Compound  Symmetry  Method  Bandwidth of hyperbolic dispersion [eV]  ⟨ε2^inter⟩ (800–2500 nm)
Zn4Pt3Pd2  P-3m1  DFT (r2SCAN)  0.00  45
Ca3Mg2Al7  R-3m  DFT (r2SCAN)  0.00  47